Calculated properties

CdZnTe₂ (space group P3m1), bismuth atom occupying a cadmium lattice site, 1 in 9 by hybrid DFT (HSE06) (remark: doubtful) => net spin magnetic moment per cell 0.999 Bohr magnetons
CsIO3 (space group R3m), neutral I interstitial, 35-atom cell by DFT-PBE => net spin magnetic moment per cell 1 Bohr magnetons, max. atomic spin moment ms 0.494 Bohr magnetons
alpha-BIBO, neutral vacancy on the boron sublattice (4-fold site), 30-atom cell by DFT-PBEsol => net spin magnetic moment per cell 3 Bohr magnetons, max. atomic spin moment ms 0.611 Bohr magnetons
BN, Si substituting for B in a sheet, 1 in 16 by DFT (LDA) => net spin magnetic moment per cell 1 Bohr magnetons, max. atomic spin moment ms 0.248 Bohr magnetons
Mg₂SnSiN₄ (space group Pc), neutral vacancy on the nitrogen sublattice (site 1 of 4), 32-atom cell by r2SCAN+D3(BJ) => net spin magnetic moment per cell 1 Bohr magnetons, max. atomic spin moment ms 0.142 Bohr magnetons
calcium diiodide (space group Pnnm), neutral hydrogen interstitial, 24-atom cell by DFT (LDA) => net spin magnetic moment per cell 1 Bohr magnetons, max. atomic spin moment ms 0.148 Bohr magnetons
lithium indate (space group I4₁/amd), zinc atom occupying an indium lattice site, 1 in 8 by DFT-PBE (remark: doubtful) => net spin magnetic moment per cell 0.110 Bohr magnetons, max. atomic spin moment ms 0.019 Bohr magnetons
InGa2Al2N5 (space group R3m), neutral N vacancy (site 3 of 5), 30-atom cell by DFT-PBEsol (remark: doubtful) => net spin magnetic moment per cell 0.125 Bohr magnetons, max. atomic spin moment ms 0.015 Bohr magnetons
MgCdZn₃Se₅ (space group R3m), nitrogen atom occupying a selenium lattice site (site 4 of 5), 20% N by DFT-PBE (remark: doubtful: the moment doesn't fit the electron count, so bands are partly filled on this k-mesh) => net spin magnetic moment per cell 0.830 Bohr magnetons, max. atomic spin moment ms 0.479 Bohr magnetons
beta-Si3N4 (space group P63/m), Sb substituting for Si, 1 in 12 by DFT-PBE (remark: doubtful) => net spin magnetic moment per cell 0.500 Bohr magnetons, max. atomic spin moment ms 0.106 Bohr magnetons
aluminium nitride, neutral vacancy on the nitrogen sublattice in a sheet, 32-atom cell by DFT-PBEsol => net spin magnetic moment per cell 1 Bohr magnetons, max. atomic spin moment ms 0.012 Bohr magnetons
Bi₂Sb₂S₃Te₃, phosphorus atom occupying a sulfur lattice site (next to 3 Sb) in a sheet, 1 in 6 by hybrid DFT (HSE06) (remark: doubtful) => net spin magnetic moment per cell 0.499 Bohr magnetons, max. atomic spin moment ms 0.067 Bohr magnetons
SnSi₄C₅ (space group P3m1), aluminum atom occupying a tin lattice site, 1 in 7 by DFT-PBE (remark: doubtful: the moment doesn't fit the electron count, so bands are partly filled on this k-mesh) => net spin magnetic moment per cell 0.556 Bohr magnetons, max. atomic spin moment ms 0.049 Bohr magnetons
orthorhombic lanthanum orthotantalate, nitrogen atom occupying an oxygen lattice site (site 3 of 4), 1 in 16 by DFT-PBEsol => net spin magnetic moment per cell 0.999 Bohr magnetons, max. atomic spin moment ms 0.476 Bohr magnetons
CaCdSi₂O₆ (space group C2/c), neutral vacancy on the cadmium sublattice, 40-atom cell by r2SCAN+rVV10 => net spin magnetic moment per cell 2 Bohr magnetons, max. atomic spin moment ms 0.251 Bohr magnetons
Co₄Al₃Fe (space group Im3̄m), neutral aluminum-on-cobalt antisite, 32-atom cell by DFT-PBE => net spin magnetic moment per cell 20 Bohr magnetons, max. atomic spin moment ms 2.638 Bohr magnetons
zinc metasilicate (space group R32), neutral vacancy on the silicon sublattice, 40-atom cell by PBE+D3(BJ) (remark: doubtful) => net spin magnetic moment per cell 1.911 Bohr magnetons
MgSnO₂ (space group Pm), indium atom occupying a magnesium lattice site (site 2 of 3), 1 in 6 by r2SCAN+D3(BJ) => net spin magnetic moment per cell 1 Bohr magnetons, max. atomic spin moment ms 0.079 Bohr magnetons
Sn₂Pb₃Se₄Te (space group I4mm), neutral tellurium-on-lead antisite (next to 2 Se and 4 Te), 30-atom cell by DFT-PBE (remark: doubtful: the moment doesn't fit the electron count, so bands are partly filled on this k-mesh) => net spin magnetic moment per cell 0.879 Bohr magnetons, max. atomic spin moment ms 0.417 Bohr magnetons
WMo3S4Te4 (space group Pm), In substituting for Mo (site 3 of 3), 1 in 6 by rev-vdW-DF2 (remark: doubtful) => net spin magnetic moment per cell 0.083 Bohr magnetons, max. atomic spin moment ms 0.023 Bohr magnetons
MgZnO₂ (space group P4̄m2), silver atom occupying a magnesium lattice site, 1 in 8 by PBE+U => net spin magnetic moment per cell 1 Bohr magnetons, max. atomic spin moment ms 0.309 Bohr magnetons
ScAl₂N₃ (space group P3̄m1), sulfur atom occupying a nitrogen lattice site (next to 1 Al and 4 Sc), 1 in 18 by HSE03 (remark: doubtful) => net spin magnetic moment per cell 0.000 Bohr magnetons, max. atomic spin moment ms 0.000 Bohr magnetons
Sn₂GeSi₅ (space group Cm), neutral vacancy on the tin sublattice (site 3 of 4), 48-atom cell by DFT-PBE (remark: doubtful) => net spin magnetic moment per cell 0.356 Bohr magnetons, max. atomic spin moment ms 0.022 Bohr magnetons
Y₂TaNbO₈ (space group P2), neutral interstitial tantalum, 24-atom cell by DFT (LDA) (remark: doubtful) => net spin magnetic moment per cell 0.385 Bohr magnetons, max. atomic spin moment ms 0.094 Bohr magnetons
Si₂GeO₆ (space group C2), neutral vacancy on the germanium sublattice, 36-atom cell by DFT-PBE => net spin magnetic moment per cell 4 Bohr magnetons, max. atomic spin moment ms 0.538 Bohr magnetons
ZrSiC₂ (space group R3m), indium atom occupying a silicon lattice site, 1 in 7 by revTPSS (remark: doubtful) => net spin magnetic moment per cell 0.333 Bohr magnetons, max. atomic spin moment ms 0.015 Bohr magnetons
InGaN₂ (space group R3m), lead atom occupying a gallium lattice site, 1 in 7 by DFT (LDA) (remark: doubtful) => net spin magnetic moment per cell 0.114 Bohr magnetons, max. atomic spin moment ms 0.025 Bohr magnetons
Al₂PAs (space group R3m), neutral vacancy on the aluminum sublattice (next to 3 As and 1 P), under +1% of biaxial strain in the (0001) plane ({111} on the underlying cubic axes), 64-atom cell by PBE+D3 (remark: doubtful: the moment doesn't fit the electron count, so bands are partly filled on this k-mesh) => net spin magnetic moment per cell 1.495 Bohr magnetons, max. atomic spin moment ms 0.165 Bohr magnetons
Hf₃ZrSe₈ (space group P2/m), neutral vacancy on the hafnium sublattice (site 1 of 3), 24-atom cell by DFT (LDA) (remark: doubtful) => net spin magnetic moment per cell 0.000 Bohr magnetons
Be3CuO4 (space group Amm2), Cl substituting for O (next to 4 Be), 1 in 16 by DFT-PBEsol => net spin magnetic moment per cell 0.003 Bohr magnetons, max. atomic spin moment ms 0.001 Bohr magnetons
GeTe, Sb substituting for Ge in a sheet, 25% Sb by DFT-PBEsol (remark: doubtful) => net spin magnetic moment per cell 0.276 Bohr magnetons, max. atomic spin moment ms 0.064 Bohr magnetons
K₃Cl₂Br (space group P6̄m2), neutral vacancy on the potassium sublattice (next to 6 Cl), 24-atom cell by PBE0 (remark: doubtful) => net spin magnetic moment per cell 0.001 Bohr magnetons, max. atomic spin moment ms 0.012 Bohr magnetons